First-principles data

formula, case, functional, remark, result
amorphous In-Ga mixed oxide with a molar In-to-Ga ratio of 1:5, "Ga atom (neighbours O at 1.81, 1.85, 1.85 and 1.87 Å; nearest metal Ga at 3.03 Å; 4.96 Å from the defect) at an O vacancy holding one H (charge 0; as H on metal; the missing O was bonded to 1 In and 3 Ga; nearest metals Ga at 1.9 Å, Ga at 2.1 Å, In at 2.3 Å, Ga at 2.3 Å and In at 3.5 Å)", LAK on r2SCAN geometries, not checked against measurements; a learned potential made the glass; it may ionize in a larger cell; the isotropic part lacks core polarization; this form is never the stable one in HSE06, isotropic ⁶⁹Ga hyperfine coupling 123 MHz; principal ⁶⁹Ga hyperfine value (smallest in size) 118 MHz; principal ⁶⁹Ga hyperfine value (middle in size) 119 MHz; principal ⁶⁹Ga hyperfine value (largest in size) 133 MHz
glassy Ga2O3, "Ga atom (neighbours O at 1.85, 1.85 and 1.87 Å; H at 1.59 Å; nearest metal Ga at 2.98 Å; 1.59 Å from the defect) at an O vacancy holding two H (charge +1; as one H on metal and a hydroxyl; the missing O was bonded to 3 Ga; nearest metals Ga at 1.9 Å, Ga at 1.9 Å, Ga at 2.5 Å, Ga at 3.3 Å and Ga at 3.5 Å)", LAK on r2SCAN geometries, not checked against measurements; a learned potential made the glass; the isotropic part lacks core polarization; this form is never the stable one in HSE06, isotropic ⁶⁹Ga hyperfine coupling 111 MHz; principal ⁶⁹Ga hyperfine value (smallest in size) 107 MHz; principal ⁶⁹Ga hyperfine value (middle in size) 107 MHz; principal ⁶⁹Ga hyperfine value (largest in size) 119 MHz
amorphous In-Ga mixed oxide with a molar In-to-Ga ratio of 1:1, "Ga atom (neighbours O at 1.82, 1.83 and 1.90 Å; nearest metal Ga at 3.15 Å; 1.87 Å from the defect) with the most spin in its sphere at an O vacancy (charge +1; the missing O was bonded to 3 Ga; nearest metals Ga at 1.9 Å, Ga at 2.1 Å, Ga at 2.3 Å, Ga at 3.3 Å and In at 3.4 Å)", LAK on r2SCAN geometries, not checked against measurements; a learned potential made the glass; the structure isn't a minimum in HSE06; it may ionize in a larger cell; the isotropic part lacks core polarization; this form is never the stable one in HSE06, isotropic ⁶⁹Ga hyperfine coupling 1696 MHz; principal ⁶⁹Ga hyperfine value (smallest in size) 1632 MHz; principal ⁶⁹Ga hyperfine value (middle in size) 1635 MHz; principal ⁶⁹Ga hyperfine value (largest in size) 1822 MHz
amorphous Ga-Zn mixed oxide with a molar Ga-to-Zn ratio of 5:1, metal with the most spin at an O vacancy (charge +1), LAK on r2SCAN geometries, not checked against measurements; a learned potential made the glass; the isotropic part lacks core polarization; such forms are almost never the stable ones; some sites may ionize in a larger cell; some sites aren't minima in HSE06, isotropic ⁶⁹Ga hyperfine coupling (mean over 29 sites where that is Ga) 2407 MHz; isotropic ⁶⁹Ga hyperfine coupling (lowest of 29 sites where that is Ga) 661 MHz; isotropic ⁶⁹Ga hyperfine coupling (highest of 29 sites where that is Ga) 4417 MHz; scatter (1σ) of the isotropic ⁶⁹Ga hyperfine coupling (over 29 sites where that is Ga) 1044 MHz; isotropic ⁶⁹Ga hyperfine coupling (mean over the 22 sites where it's bonded to 3 O) 2535 MHz; isotropic ⁶⁹Ga hyperfine coupling (mean over the 7 sites where it's bonded to 4 O) 2002 MHz
low-density amorphous InGaZnO4 (5.53 g/cm³), "Ga atom (neighbours O at 1.84, 1.85 and 1.86 Å; nearest metal Zn at 3.15 Å; 1.89 Å from the defect) with the most spin in its sphere at an O vacancy (charge +1; the missing O was bonded to 2 In and 1 Ga; nearest metals Ga at 1.9 Å, In at 1.9 Å, In at 2.5 Å, Zn at 3.2 Å and In at 3.5 Å)", r²SCAN, not checked against measurements; a learned potential made the glass; this method's Ga and In couplings were 30 to 70% too small in two measured radicals; the isotropic part lacks core polarization; this form is never the stable one in HSE06, isotropic ⁶⁹Ga hyperfine coupling 1019 MHz; principal ⁶⁹Ga hyperfine value (smallest in size) 968 MHz; principal ⁶⁹Ga hyperfine value (middle in size) 974 MHz; principal ⁶⁹Ga hyperfine value (largest in size) 1116 MHz
amorphous Ga-Zn mixed oxide with a molar Ga-to-Zn ratio of 1:2, "Ga atom (neighbours O at 1.84, 1.84, 1.84 and 1.90 Å; nearest metal Zn at 2.99 Å; 3.62 Å from the defect) at an O vacancy holding one H (charge 0; as H on metal; the missing O was bonded to 3 Ga; nearest metals Ga at 1.7 Å, Ga at 1.9 Å, Ga at 2.1 Å, Zn at 2.6 Å and Zn at 3.4 Å)", LAK on r2SCAN geometries, not checked against measurements; a learned potential made the glass; it may ionize in a larger cell; the isotropic part lacks core polarization; this form is never the stable one in HSE06, isotropic ⁶⁹Ga hyperfine coupling 70.6 MHz; principal ⁶⁹Ga hyperfine value (smallest in size) 67.8 MHz; principal ⁶⁹Ga hyperfine value (middle in size) 67.9 MHz; principal ⁶⁹Ga hyperfine value (largest in size) 76.0 MHz
a-InGaZnO (In:Ga:Zn = 1:1:4), "Ga atom (neighbours O at 1.83, 1.83 and 1.87 Å; nearest metal Zn at 2.88 Å; 1.66 Å from the defect) with the most spin in its sphere at an O vacancy (charge +1; the missing O was bonded to 1 Ga and 2 Zn; nearest metals Ga at 1.7 Å, Zn at 1.9 Å, Zn at 2.8 Å, Ga at 3.3 Å and Zn at 3.4 Å)", LAK on r2SCAN geometries, not checked against measurements; a learned potential made the glass; the isotropic part lacks core polarization; this form is never the stable one in HSE06, isotropic ⁶⁹Ga hyperfine coupling 1279 MHz; principal ⁶⁹Ga hyperfine value (smallest in size) 1211 MHz; principal ⁶⁹Ga hyperfine value (middle in size) 1214 MHz; principal ⁶⁹Ga hyperfine value (largest in size) 1412 MHz
amorphous In-Ga-Zn oxide (In:Ga:Zn = 1:1:2), "Ga atom (neighbours O at 1.82, 1.82, 1.87 and 1.88 Å; nearest metal Zn at 3.04 Å; 3.81 Å from the defect) at an O vacancy (charge +1; the missing O was bonded to 1 In, 1 Ga and 2 Zn; nearest metals In at 1.6 Å, Zn at 2.3 Å, Zn at 2.5 Å, Ga at 2.7 Å and Zn at 3.5 Å)", r²SCAN, not checked against measurements; a learned potential made the glass; this method's Ga and In couplings were 30 to 70% too small in two measured radicals; the isotropic part lacks core polarization; this form is never the stable one in HSE06, isotropic ⁶⁹Ga hyperfine coupling -26.3 MHz; principal ⁶⁹Ga hyperfine value (smallest in size) -25.7 MHz; principal ⁶⁹Ga hyperfine value (middle in size) -26.0 MHz; principal ⁶⁹Ga hyperfine value (largest in size) -27.1 MHz
amorphous Ga-Zn mixed oxide with a molar Ga-to-Zn ratio of 1:1, "Ga atom (neighbours O at 1.80, 1.83 and 1.84 Å; nearest metal Ga at 2.60 Å; 1.94 Å from the defect) at an O vacancy (charge +1; the missing O was bonded to 3 Ga; nearest metals Ga at 1.6 Å, Ga at 1.9 Å, Ga at 2.7 Å, Zn at 3.2 Å and Zn at 3.2 Å)", r²SCAN, not checked against measurements; a learned potential made the glass; this method's Ga and In couplings were 30 to 70% too small in two measured radicals; the isotropic part lacks core polarization; this form is never the stable one in HSE06, isotropic ⁶⁹Ga hyperfine coupling 690 MHz; principal ⁶⁹Ga hyperfine value (smallest in size) 632 MHz; principal ⁶⁹Ga hyperfine value (middle in size) 633 MHz; principal ⁶⁹Ga hyperfine value (largest in size) 805 MHz
a-InGaZnO (In:Ga:Zn = 1:3:2), "Ga atom (neighbours O at 1.81, 1.82, 1.89 and 1.93 Å; nearest metal Ga at 2.98 Å; 4.7 Å from the defect) at an O vacancy (charge +1; the missing O was bonded to 2 Ga and 1 Zn; nearest metals Ga at 1.8 Å, Ga at 1.9 Å, Zn at 2.7 Å, Ga at 3.5 Å and Zn at 3.6 Å)", LAK on r2SCAN geometries, not checked against measurements; a learned potential made the glass; the isotropic part lacks core polarization; this form is never the stable one in HSE06, isotropic ⁶⁹Ga hyperfine coupling 24.9 MHz; principal ⁶⁹Ga hyperfine value (smallest in size) 22.5 MHz; principal ⁶⁹Ga hyperfine value (middle in size) 23.0 MHz; principal ⁶⁹Ga hyperfine value (largest in size) 29.0 MHz
amorphous Ga-Zn mixed oxide with a molar Ga-to-Zn ratio of 1:5, "Ga atom (neighbours O at 1.80, 1.82, 1.83 and 1.93 Å; nearest metal Zn at 3.00 Å; 4.48 Å from the defect) at an O vacancy (charge +1; the missing O was bonded to 5 Zn; nearest metals Zn at 2.2 Å, Zn at 2.2 Å, Zn at 2.3 Å, Zn at 2.4 Å and Zn at 2.7 Å)", r²SCAN, not checked against measurements; a learned potential made the glass; it may ionize in a larger cell; this method's Ga and In couplings were 30 to 70% too small in two measured radicals; the isotropic part lacks core polarization; this form is never the stable one in HSE06, isotropic ⁶⁹Ga hyperfine coupling 50.6 MHz; principal ⁶⁹Ga hyperfine value (smallest in size) 47.6 MHz; principal ⁶⁹Ga hyperfine value (middle in size) 48.0 MHz; principal ⁶⁹Ga hyperfine value (largest in size) 56.2 MHz
a-InGaZnO (In:Ga:Zn = 1:4:1), "Ga atom (neighbours O at 1.83, 1.84, 1.88 and 1.92 Å; nearest metal Ga at 3.10 Å; 4.45 Å from the defect) at an O vacancy holding one H (charge 0; as H on metal; the missing O was bonded to 2 Ga and 1 Zn; nearest metals Ga at 1.8 Å, Ga at 2.0 Å, Zn at 2.1 Å, Ga at 2.9 Å and Ga at 3.6 Å)", r²SCAN, not checked against measurements; a learned potential made the glass; it may ionize in a larger cell; this method's Ga and In couplings were 30 to 70% too small in two measured radicals; the isotropic part lacks core polarization; this form is never the stable one in HSE06, isotropic ⁶⁹Ga hyperfine coupling 196 MHz; principal ⁶⁹Ga hyperfine value (smallest in size) 192 MHz; principal ⁶⁹Ga hyperfine value (middle in size) 192 MHz; principal ⁶⁹Ga hyperfine value (largest in size) 204 MHz